Nb3Te on a germanium(111) substrate was studied in r2SCAN, where its interface energy equals 0.53 J/m².

Within r2SCAN, cobalt distannide on a β-Ga2O3(100) substrate is found to have an interface energy of 0.95 J/m².